Computed values

An O atom (bonded to 1 In, 1 Ga and 1 Zn; 2.72 Å from the defect) at an O vacancy with one H 3.3 Å away (charge -1; as H on metal; the missing O was bonded to 3 In and 1 Zn; the metals nearest to the vacant site are In at 1.7 Å, In at 2.1 Å, In at 2.5 Å, In at 2.7 Å and Zn at 3.7 Å) in amorphous oxide with a metal composition of In:Ga:Zn = 3:1:2 was studied in LAK on r2SCAN geometries (remark: such values missed their lab check; a learned potential made the glass; it may ionize in a larger cell; metals trap two of the electrons, and in HSE06 such forms are almost never as stable as charge +1), where its quadrupole coupling C_Q of ¹⁷O equals 5.17 MHz. A pair made of a nitrogen substitutional on arsenic and a silicon substitutional on arsenic in zinc blende GaAs (charge -1, Cs symmetry, local vibrational mode: the 4th highest of 6) was studied in r²SCAN, where its isotope shift of the harmonic wavenumber (³⁰Si in place of ²⁸Si at the defect's Si) equals -10.5 cm-1. W at the Σ9 (114)[1-10] symmetric tilt boundary in face-centred cubic Ir (substitutional at Ir site, 3.19 solute atoms/nm²) was studied in PBEsol + Landauer transport (remark: the same calculation in r2SCAN missed its lab check on pure metals' clean boundaries; a lower structure may exist; may not be converged), where its specific resistance added to the clean boundary's equals 0.166 fΩ m², its specific resistance equals 0.709 fΩ m², its mean electron reflection probability equals 59.4 % and its Landauer conductance per area equals 0.8382 ×10¹⁵ S/m². A pair made of a germanium substitutional on silicon and a tin substitutional on silicon in low quartz (SiO2) (charge -1, spin 1/2, about C1 symmetry, nucleus: Ge with 4 O at 1.71 to 1.75 Å, part of the defect, 3.0 Å from the atom with the most spin) was studied in r2SCAN on HSE06 geometries (remark: a lower, rearranged state exists; the isotropic part lacks core polarization), where its isotropic ⁷³Ge hyperfine coupling a equals -0.44 MHz and its axial ⁷³Ge hyperfine coupling b (A∥ = a + 2b) equals 0.31 MHz. Within r2SCAN on r2SCAN+rVV10 geometries, a Cl atom (in Cl5Si2; bonded to Si; one of 4 alike) of reacted Si2Cl6 (split into Cl5Si2 (on Al) and Cl (on Al)) on clean Al(111) surface (at a coverage of 0.91/nm²) (remark: other products may be lower) is found to have a Bader charge of Cl (ground state) of -0.72 e and a range of the initial-state Cl 2p3/2 shifts over the like atoms (highest less lowest) of 0.24 eV. The reaction SiH3(NSi2H6) → SiH3* + NSi2H6* (dissociative adsorption) on clean m-HfO2(-111) (1.31 nm² supercell) was studied in transition-state theory on r2SCAN+rVV10 (remark: this method missed its lab check on barriers; a higher saddle may lie on the way), where its log10 of the rate constant of crossing the barrier in s⁻¹ (from the adsorbed state, 100 °C) equals 10.2, its log10 of the rate constant of crossing the barrier in s⁻¹ (from the adsorbed state, 200 °C) equals 10.9, its log10 of the rate constant of crossing the barrier in s⁻¹ (from the adsorbed state, 300 °C) equals 11.4 and its log10 of the rate constant of crossing the barrier in s⁻¹ (from the adsorbed state, 400 °C) equals 11.7. A fluorine substitutional on tellurium in Mg3CdTe4 (P-43m) (alloy with ordered site occupancies) was studied in r2SCAN+rVV10 with HSE06 band edges (remark: this method missed its lab check on levels), where its zero phonon line (hole capture at charge -1) equals 1.57 eV, its relaxation energy (hole capture at charge -1) equals 0.66 eV, its mean phonon energy (hole capture at charge -1) equals 19 meV, its lower bound on the Huang Rhys factor (hole capture at charge -1) equals 34.0, its classical barrier to nonradiative capture (hole capture at charge -1) equals 0.32 eV and its emission width at 300 K (hole capture at charge -1) equals 0.44 eV. WC (P-6m2) (structure type WC, shear plane (0001), shear direction [1-100], constant 8 GPa confining pressure, otherwise relaxed, stress and strain zeroed after hydrostatic loading) was studied in r²SCAN, where its shortest W-C distance (among the unstrained crystal's neighbours, at the highest stress) equals 2.06 Å and its longest W-C distance (among the unstrained crystal's neighbours, at the highest stress) equals 2.46 Å. A pair made of an indium substitutional on gallium and a vacant nitrogen site in wurtzite GaN (charge 0, spin 1/2, about Cs symmetry, nucleus: N with 4 Ga at 1.94 to 1.95 Å, 5.05 Å from the atom with the most spin, mean of 2 alike) was studied in DD-PBE0 on HSE06 geometries, where its isotropic ¹⁴N hyperfine coupling a equals 21.1 MHz, its axial ¹⁴N hyperfine coupling b (A∥ = a + 2b) equals 1.87 MHz, its quadrupole coupling eQVzz/h of ¹⁴N equals 0.19 MHz and its net spin on the atom (in its Voronoi cell) equals 0.043 electrons. Within ωB97M-V/SMD//B3LYP-D4, the second transition state in the aqueous acid hydrolysis of the Si-O bond of Si(OH)3-OSi(OSiH3)3 (a cluster model of SiO2) by H3O⁺ (3 further explicit waters, etchant at 1 mol/L, associative path; at this point: Si-O breaks and H transfer) is found to have a Si-O Wiberg bond order (bond to the leaving group) of 0.27, an intrinsic atomic orbital charge on the central Si of 1.90 e and an intrinsic atomic orbital charge on the leaving O of -0.85 e. Within HISS, an O vacancy with added 2 H near the interface of La-doped HfO2/SiO2 on Si(001) (0.2 Å into the amorphous HfO2 from interface 2, the first interface of SiO2 with HfO2) (remark: one site in one model; includes a wider rearrangement of the stack; a lower structure may be missing; not checked against measurements) is found to have a passivation reaction energy (negative if exothermic) exchanging atoms with H2 molecules (Fermi level at mid-gap of Si) of 0.37 eV. the surface reaction CHCO_ads → CH_ads + CO_ads over Rh(100) was studied in rev-vdW-DF2 (remark: not checked against measurements), where its reaction energy (each species adsorbed separately) equals -1.21 eV. Within HSE, TiN(001)/m-HfO2(010)/TiN(001) stack with 7.5 excess O nm⁻² and an interstitial F (in the electrode, 2.4 Å from interface 1, 9.4×10¹³ cm⁻²) (remark: one site in one model; the defect moves or rebonds away from this site; includes a wider rearrangement of the stack; not checked against measurements) is found to have a formation energy at the electrode's Fermi level (against F2 molecules) of -1.10 eV. an interstitial O atom near the interface of a GeO2 layer on Ge(001) (interface 1, depth 0.6 Å (a-GeO2), coordinated by 2 Ge at charge 0 and by 2 Ge at charge -2, EF = Ge VBM, O2 reference molecules) was studied in HSE (remark: one site in one model; not checked against measurements), where its formation energy (charge -2) equals -0.14 eV. Within PBE0-D3(BJ)//ωB97X-D3(BJ), the protonolysis reaction Ga(CH3)2(OH)(g) + H2O(g) → Ga(CH3)(OH)2(g) + CH4(g) is found to have a reaction enthalpy at 298 K of -71.8 kJ/mol. the elementary step Co(CH2CHCH2)(CO)3* + O* → Co(CO)3* + CH2CHCH2O* on Co(0001) was studied in rev-vdW-DF2 (remark: this method puts whole depositions too far uphill; a ligand is bound by another atom than usual), where its reaction energy (each species adsorbed separately) equals 0.25 eV. V_O with H and F added, near the amorphous HfO2/amorphous SiO2 interface (0.3 Å from interface 1 on the amorphous HfO2 side) was studied in HSE (remark: one site in one model; this method missed its lab check), where its isotropic Hf-177 hyperfine coupling of the atom with the most spin (charge state +1) equals 37.2 MHz. Within RPBE//rev-vdW-DF2, the dissociation of adsorbed Ni(CH2CHCH2)2 into adsorbed Ni(CH2CHCH2)(CH2CHCH) and H on C2H5-precovered Al/Ni-terminated NiAl(110) (5.3 C2H5/nm²) (surface cell area 0.94 nm²) (remark: the layer has a lower arrangement that the search missed; the layer rearranges into a higher form than its reference, and a lower one may exist; the reactant is unbound in this method, so this means little) is found to have an activation barrier from the adsorbed reactant of 3.55 eV. Within LAK ΔSCF on r2SCAN geometries, an O atom (neighbours Ga at 1.87 Å (which has 4 O), Zn at 1.93 Å (4 O), In at 2.23 Å (6 O); 1.43 Å from the defect) at an O vacancy (charge +2; the missing O was bonded to 2 Ga and 1 Zn; nearest metals Zn at 2.0 Å, Ga at 2.3 Å, Ga at 2.6 Å, In at 3.0 Å and Ga at 3.7 Å) in amorphous oxide with a metal composition of In:Ga:Zn = 1:4:1 (remark: not checked against measurements; a learned potential made the glass; includes a lasting rearrangement of the glass; without the cell's charged background, about 0.2 eV higher per unit of positive charge) is found to have a core-level O 1s binding-energy shift (relative to its element's mean in the defect-free film) of -0.21 eV. An O atom (bonded to 4 Ga at 1.86 to 2.18 Å) in amorphous gallium zinc oxide with an atomic Ga:Zn ratio of 5:1 (pristine, quenched model 4) was studied in r²SCAN (remark: such values missed their lab check; a learned potential made the glass), where its quadrupole coupling C_Q of ¹⁷O equals 3.28 MHz and its field-gradient asymmetry η equals 0.57. Within HSE, substitutional Co–Se vacancy complex, with Co at the Mo site, in freestanding monolayer 2H-MoSe2 (remark: such values missed their lab check) is found to have a transition level above valence band (+1/0) of 0.30 eV, a transition level below conduction band (+1/0) of 1.68 eV, a transition level relative to the vacuum level (+1/0) of -5.42 eV, a transition level above valence band (0/-1) of 1.30 eV, a transition level below conduction band (0/-1) of 0.68 eV and a transition level relative to the vacuum level (0/-1) of -4.42 eV. Within r²SCAN, an O atom (bonded to 1 Ga and 2 Zn; 3.74 Å from the defect) at an O vacancy (charge +2; the missing O was bonded to 1 Ga and 3 Zn; nearest metals Zn at 2.3 Å, Zn at 2.4 Å, Zn at 2.7 Å, Ga at 3.0 Å and Ga at 3.5 Å) in amorphous Ga-Zn oxide (Ga:Zn = 1:2) (remark: such values missed their lab check; a learned potential made the glass) is found to have a quadrupole coupling C_Q of ¹⁷O of -5.43 MHz and a field-gradient asymmetry η of 0.65. Within r2SCAN+rVV10//rev-vdW-DF2, CH3CH on the θ-CuAl2(101) surface terminated by Al and Cu (remark: the same calculation in rev-vdW-DF2 missed its lab check) is found to have a formation energy (against CH4(g) and H2(g)) of 1.84 eV. Within r²SCAN, an O atom (bonded to 3 Ga; 3.80 Å from the defect) at interstitial H (charge +1; as a hydroxyl; nearest metals Ga at 2.4 Å, Ga at 2.5 Å, Ga at 2.8 Å, Ga at 3.0 Å and Ga at 3.1 Å) in amorphous Ga2O3 (a-Ga2O3) (remark: such values missed their lab check; a learned potential made the glass; includes a lasting rearrangement of the glass) is found to have a quadrupole coupling C_Q of ¹⁷O of 5.61 MHz and a field-gradient asymmetry η of 0.54.